Simulation summary

- MgUF5 in C2/c: r2SCAN+U electron DOS effective mass 0.35 mₑ, electron effective density of states (Nc) at room temperature 5.1e+18 cm^-3, CB1–CB2 separation within the CBM spin channel 0.54 eV, separation between Ec↑ and Ec↓ 0.14 eV, mh 44 mₑ, mh* (DOS) 16 mₑ
- CaGd2O4 in Pnma: DFT-r2SCAN electron DOS effective mass 1.2 mₑ, electron effective density of states (Nc) at room temperature 3.3e+19 cm^-3, CB1–CB2 separation within the CBM spin channel 0.26 eV, mh 5.4 mₑ, mh* (DOS) 7.2 mₑ, effective density of states at the valence band edge at room temperature 4.8e+20 cm^-3
- Rb2KVI6 in R-3: r2SCAN+U+rVV10 electron DOS effective mass 4.7 mₑ, electron effective density of states (Nc) at room temperature 2.6e+20 cm^-3, CB1–CB2 separation within the CBM spin channel 0.95 eV, separation between Ec↑ and Ec↓ 1.26 eV, mh 2.7 mₑ, mh* (DOS) 1.9 mₑ
- Na2LiSnBr6 in R3: r2SCAN+rVV10 electron DOS effective mass 7.4 mₑ, electron effective density of states (Nc) at room temperature 5.1e+20 cm^-3, CB1–CB2 separation within the CBM spin channel 3.25 eV, mh 8.6 mₑ, mh* (DOS) 13 mₑ, effective density of states at the valence band edge at room temperature 1.2e+21 cm^-3
- KLa2NbO6 in C2/m: DFT-r2SCAN electron DOS effective mass 4.3 mₑ, electron effective density of states (Nc) at room temperature 2.2e+20 cm^-3, CB1–CB2 separation 0.15 eV, mh 6.2 mₑ, mh* (DOS) 13 mₑ, effective density of states at the valence band edge at room temperature 1.1e+21 cm^-3
- GdAl22O34 in P-1: DFT-r2SCAN electron DOS effective mass 19 mₑ, electron effective density of states (Nc) at room temperature 2e+21 cm^-3, CB1–CB2 separation within the CBM spin channel 0.05 eV, mh 42 mₑ, mh* (DOS) 11 mₑ, effective density of states at the valence band edge at room temperature 9e+20 cm^-3
- NASICON-type NaTi2(AsO4)3: DFT-r2SCAN electron DOS effective mass 7.1 mₑ, electron effective density of states (Nc) at room temperature 4.8e+20 cm^-3, CB1–CB2 separation 0.08 eV, mh 2.1 mₑ, mh* (DOS) 2.4 mₑ, effective density of states at the valence band edge at room temperature 9.5e+19 cm^-3
- Co2ScSbO6 in R3: r2SCAN+U electron DOS effective mass 0.33 mₑ, electron effective density of states (Nc) at room temperature 4.8e+18 cm^-3, CB1–CB2 separation within the CBM spin channel 0.90 eV, separation between Ec↑ and Ec↓ 0.24 eV, mh 6.7 mₑ, mh* (DOS) 7.9 mₑ
- FrZnBr3 in C2/m: r2SCAN+rVV10 electron DOS effective mass 0.34 mₑ, electron effective density of states (Nc) at room temperature 4.9e+18 cm^-3, CB1–CB2 separation 1.02 eV, mh 1.7 mₑ, mh* (DOS) 2.2 mₑ, effective density of states at the valence band edge at room temperature 8.1e+19 cm^-3
- SrAt2·2H2O in C2/c: DFT-r2SCAN electron DOS effective mass 0.23 mₑ, electron effective density of states (Nc) at room temperature 2.7e+18 cm^-3, CB1–CB2 separation 1.52 eV, mh 0.72 mₑ, mh* (DOS) 1.8 mₑ, effective density of states at the valence band edge at room temperature 6e+19 cm^-3
- Cs2K2B10O17 in C2/c: DFT-r2SCAN electron DOS effective mass 0.61 mₑ, electron effective density of states (Nc) at room temperature 1.2e+19 cm^-3, CB1–CB2 separation 0.88 eV, mh 4.5 mₑ, mh* (DOS) 4.8 mₑ, effective density of states at the valence band edge at room temperature 2.6e+20 cm^-3
- TlZnInCl4 in P21/m: r2SCAN+rVV10 electron DOS effective mass 0.88 mₑ, electron effective density of states (Nc) at room temperature 2.1e+19 cm^-3, CB1–CB2 separation 0.14 eV, mh 1.6 mₑ, mh* (DOS) 3.0 mₑ, effective density of states at the valence band edge at room temperature 1.3e+20 cm^-3